First-principles data

optB86b-vdW on r2SCAN geometries predicts that a substitutional Be impurity at the N site (Be$_\text{N}$) in MoN (molybdenum mononitride) (Pnma) (Δμ$_i$ ≤ 0 and vacancy E$_f$ ≥ 0 as the only bounds on the rich limits, no limits from other compounds) (remark: not checked against measurements; the perfect host can distort, which makes this less sure) has a solution energy of Be under Mo-rich conditions, relative to bulk Be of 1.76 eV and a solution energy of Be under N-rich conditions, relative to bulk Be of 2.83 eV.

PBEsol gives randomly distributed Zr vacancies in Zr$_4$Al$_3$ (P6/mmm) (defect concentration 11% on the Zr sublattice, 6.2 per 100 sites overall, FM starting configuration) (remark: many defects may have changed form on relaxing; relaxed without spin) a smallest nearest-neighbour separation between aluminum atoms of 2.59 Å, a smallest separation between any aluminum atom and its nearest zirconium neighbour of 2.75 Å and a smallest nearest-neighbour separation between zirconium atoms of 2.49 Å.

HSE06 on r2SCAN geometries predicts that B interstitial at the 30° Shockley partial dislocation in C (carbon) (Fd-3m) (Burgers vector 1/6⟨112⟩, line along ⟨110⟩, glide plane (111), core structure: glide set, with its core atoms paired along the line, one defect per 10.1 Å of line) (remark: the same calculation in r2SCAN missed its lab check in Si; the core shifts or is rebuilt, so it depends on the defects' spacing) has a dislocation binding energy with the Fermi level at the middle of the band gap, positive if attractive, defect charge -1 in the bulk and 0 at the dislocation core of 5.67 eV, a defect–dislocation binding energy for q = +1, positive for attraction of 6.40 eV, a defect–dislocation binding energy for q = 0, positive for attraction of 5.82 eV and a defect–dislocation binding energy for q = -1, positive for attraction of 5.52 eV.

r2SCAN ΔSCF on r2SCAN+rVV10 geometries predicts that a C atom (bonded to 3 H and C; C-C 1.49 Å; one of 4 alike) of intact adsorbed Ir(acac)3 on pristine Ir(111) (adsorbed at an areal density of 0.63/nm²) (remark: its lab check passed, but had no case like this) has a BE(C 1s) relative to the Fermi edge with single-line experimental calibration of 284.80 eV.

TASK on r2SCAN geometries predicts that Si-doped cubic SrTiO$_3$ (Pm-3m) with 6.25% of the Ti sites substituted (1.0×10²¹ cm⁻³) (periodically doped with neutral impurities, r2SCAN cell parameters from before doping, excluding SOC) (remark: not checked against measurements) has a doping-induced shift of the lowest VBM-derived level of -0.042 eV, a weight of the lowest split VBM level in the spectral function of 17 %, a doping shift ΔE$_v$ of the second-lowest-energy component of the split VB edge of 0.079 eV and a spectral weight w of the second-lowest-lying state split from the VB edge of 81 %.

r²SCAN gives an O monovacancy next to a substitutional Al impurity at the Y site (V$_\text{O}$–Al$_\text{Y}$) in cubic yttrium sesquioxide (Ia-3) (charge 0, on the Y site with 6 O at 2.25 to 2.33 Å, atom: Y with 5 O at 2.22 to 2.30 Å, 2.3 Å from the defect) a ground-state partial charge on yttrium from Bader analysis of 2.05 e and a shift in the QTAIM atomic charge of Y from its value in the defect-free crystal of -0.15 e.

r²SCAN predicts that a substitutional Zr impurity at the Ba site (Zr$_\text{Ba}$) in rhombohedral barium metatitanate (remark: this charge state isn't settled) has a minimum Zr–O interatomic distance in charge state +1 of 2.06 Å and an off-center displacement of Zr (charge state +1) of 0.82 Å.

harmonic transition-state theory on rev-vdW-DF2 predicts that the reaction Ru(Cp)* + O* → Ru(cyclo[CCHCHCHCH])* + OH* on Ru(0001) (remark: this method missed its lab check on barriers; an adsorbate's ring lies on the surface, and has nearly left its metal) has a base-10 logarithm of the per-site reverse rate constant in s⁻¹ at 300 °C and unit coverages of 2.4.

harmonic transition-state theory on RPBE//rev-vdW-DF2 predicts that the reaction Ni(CH2CHCH2)(Cp)* → Ni(CH2CCH2)(Cp)* + H* on Ni-terminated δ-Ni2Si(100) (axes b < a < c) precovered with 4.8 I per nm² (supercell area of 1.05 nm²) (remark: the barrier may be too high, as the path starts above the reactants' lowest state; the layer rearranges into a higher form than its reference, and a lower one may exist; a lower path may have been missed; any barrier to entering the layer is left out; may be too fast, as any rise to the separated fragments isn't counted) has a log10 of the probability of reaction per impinging gas molecule at 300 °C, provided the layer does not block it of -21.2.

r2SCAN+rVV10 predicts that Al-W co-doped m-HfO$_2$ (P21/c), 6.25 cat% Al and 3.12 cat% W (fully relaxed, single Hf$_{29}$Al$_2$WO$_{64}$ SQS) (remark: not checked against measurements) has an energy difference from the polar Pca2_1 phase, E − E(Pca2_1) of -40.8 meV per formula unit.

PBEsol ΔSCF on HSE06 geometries predicts that an O atom (bonded to 3 Si at 1.70 to 1.81 Å; 3.6 Å from the defect's centre; 3.6 Å into the amorphous SiO2 from the interface) at an O vacancy (charge +2; 2.9 Å into the amorphous SiO2 from the interface) in a stack of a-Al$_2$O$_3$/a-SiO$_2$ stack (remark: atoms' shifts narrowly missed their lab check; one small model of the interface) has an O 1s CLS vs. the same atom with the defect absent of 3.25 eV, an initial-state component of the O 1s CLS vs. the same atom in the defect-free cell of 3.47 eV and a ΔE$_B$^final(O 1s), screening term only, vs. the same atom without the defect of -0.22 eV.

HISS predicts that W_Hf near the a-HfO$_2$/monolayer WSe$_2$ interface (3.4 Å into the amorphous HfO2 from interface 1, at a site bonded to 6 O, Fermi level at the VBM of monolayer WSe2, against bcc W and hcp Hf) (remark: one site in one model; a hybrid's energy for a metal is a doubtful reference; not checked against measurements) has a ΔE$_f$, charge state +2 of 4.28 eV, a ΔE$_f$, charge state +1 of 4.66 eV, a ΔE$_f$, charge state 0 of 5.85 eV, a ΔE$_f$, charge state -1 of 8.14 eV and a ΔE$_f$, charge state -2 of 11.20 eV.

RPBE at r2SCAN's lattice gives a substitutional Ti impurity at the Mg site next to a substitutional N impurity at the O site (Ti$_\text{Mg}$–N$_\text{O}$) in B1 magnesium monoxide (0 charge state, point group C4v) a length of the defect's N-Ti bond of 1.890 Å.

rev-vdW-DF2//r2SCAN+rVV10 predicts that the etch step (*Si)2SiBr2 + Br(g) → (*Si)SiBr3 + *Si• (Br• breaking the Si-Si back bond; once the site has reacted with 1 Br2) on Si(100)-(2×1):Br with one Br on each dimer atom (1.18 nm² supercell) (remark: r2SCAN+rVV10 missed its lab check on barriers; includes the strain of a crowded layer; its electronic state is in doubt; one ligand starts as a bridge to another atom; other bonds change too; semilocal DFT tends to lower or remove radicals' barriers) has an activation barrier in the reverse direction of 1.19 eV.

PW6B95-D3(BJ)//ωB97X-D3(BJ) predicts that the ligand redistribution IrCl(CO)$_3$(g) + Si$_2$H$_6$(g) → IrH(CO)$_3$(g) + SiH$_3$SiH$_2$Cl(g) (remark: not checked against measurements) has a singlet TS enthalpy at 298 K with respect to the isolated reactants (step 1 of 2) of 29.3 kJ mol⁻¹.

r²SCAN predicts that Ti at the coincidence interface between Rh(111) and bcc Ta(110) (interfacial solute density of one atom per 0.75 nm², 6:5 surface cells in coincidence at 19.5°, tantalum layer strained by -0.4% and -2.4%) (remark: this method missed its lab check; an idealized interface, with no sites tried inside the Ta; the host has moments that may be an artifact; the conductor would break within itself first) has a solute-induced change in the work of separation per solute atom in the Rice-Wang model, solute on the Rh side after fracture (negative = embrittling) of -0.47 eV and a solute-induced change in work of separation, with the solute on the Rh side after fracture of -0.10 J/m2.